* amorphous In-Ga-Zn oxide (In:Ga:Zn = 1:3:6), O atom (bonded to 1 In and 3 Zn; 3.41 Å from the defect) at interstitial H (charge +1; as a hydroxyl; nearest metals Zn at 2.4 Å, Zn at 2.4 Å, Zn at 2.5 Å, In at 2.8 Å and Ga at 2.8 Å): r²SCAN (remark: such values missed their lab check; a learned potential made the glass; includes a lasting rearrangement of the glass) oxygen-17 quadrupolar coupling C_Q -3.46 MHz, electric-field-gradient (EFG) asymmetry η 0.48
* amorphous 1:3:2 indium-gallium-zinc oxide, O atom (bonded to 1 In, 1 Ga and 1 Zn; 2.52 Å from the defect) at an O vacancy with one H 2.5 Å away (charge -1; as H on metal; the missing O was bonded to 2 In, 1 Ga and 1 Zn; the metals nearest to the vacant site are In at 1.8 Å, In at 1.9 Å, Ga at 2.3 Å, Zn at 2.5 Å and Zn at 3.7 Å): HSE06 on r2SCAN geometries (remark: such values missed their lab check; a learned potential made the glass; metals trap two of the electrons, and in HSE06 such forms are almost never as stable as charge +1) oxygen-17 quadrupolar coupling C_Q 5.67 MHz
* amorphous In-Ga-Zn oxide (In:Ga:Zn = 3:2:1), O atom (bonded to 1 Ga and 3 Zn at 1.85 to 2.17 Å), defect-free, quenched sample 6: LAK on r2SCAN geometries (remark: such values missed their lab check; a learned potential made the glass) oxygen-17 quadrupolar coupling C_Q 3.56 MHz
* amorphous 1:2:1 indium-gallium-zinc oxide, O atom (bonded to 2 In and 2 Zn; 3.44 Å from the defect) at an O vacancy with one H 3.5 Å away (charge -1; as H on metal; the missing O was bonded to 1 In and 2 Ga; the metals nearest to the vacant site are In at 1.5 Å, Ga at 1.7 Å, In at 2.6 Å, Ga at 2.9 Å and Ga at 3.2 Å): LAK on r2SCAN geometries (remark: such values missed their lab check; a learned potential made the glass; metals trap two of the electrons, and in HSE06 such forms are almost never as stable as charge +1) oxygen-17 quadrupolar coupling C_Q -2.07 MHz
* amorphous Ga-Zn-O with Ga:Zn = 2:1, O atom (of a hydroxyl; neighbours Ga at 1.94 Å (which has 4 O), Zn at 2.11 Å (4 O), Zn at 2.14 Å (4 O); H at 0.974 Å; 0.97 Å from the defect) at interstitial H (charge +1; as a hydroxyl; nearest metals Ga at 2.4 Å, Zn at 2.5 Å, Zn at 2.6 Å, Ga at 2.8 Å and Ga at 3.1 Å): r²SCAN (remark: such values missed their lab check; a learned potential made the glass) oxygen-17 quadrupolar coupling C_Q -5.38 MHz, electric-field-gradient (EFG) asymmetry η 0.49
* amorphous 2:1:3 indium-gallium-zinc oxide, O atom (bonded to 1 In, 1 Ga and 1 Zn at 1.82 to 2.19 Å), non-defective cell, melt-quench realization 4: LAK on r2SCAN geometries (remark: such values missed their lab check; a learned potential made the glass; the sign means little, as η is near 1) oxygen-17 quadrupolar coupling C_Q -5.07 MHz
* amorphous phase of InGaZnO4 (3 K/ps quench), O atom (bonded to 2 In, 1 Ga and 1 Zn; 2.69 Å from the defect) at an O vacancy with one H 2.3 Å away (charge -1; as H on metal; the missing O was bonded to 2 In and 1 Ga; the metals nearest to the vacant site are Ga at 1.4 Å, In at 1.8 Å, In at 2.2 Å, Ga at 3.3 Å and Zn at 3.5 Å): LAK on r2SCAN geometries (remark: such values missed their lab check; a learned potential made the glass; metals trap two of the electrons, and in HSE06 such forms are almost never as stable as charge +1) oxygen-17 quadrupolar coupling C_Q -2.18 MHz
* amorphous 3:1:1 indium-gallium-zinc oxide, O atom (bonded to 2 In and 2 Ga; to 1 In and 2 Ga without the defect; 2.76 Å from the defect) at an O vacancy with one H 2.8 Å away (charge -1; as H on metal; the missing O was bonded to 3 In; the metals nearest to the vacant site are In at 1.6 Å, In at 1.8 Å, In at 2.3 Å, In at 3.2 Å and Ga at 3.6 Å): HSE06 on r2SCAN geometries (remark: such values missed their lab check; a learned potential made the glass; it may ionize in a larger cell; metals trap two of the electrons, and in HSE06 such forms are almost never as stable as charge +1) oxygen-17 quadrupolar coupling C_Q 2.94 MHz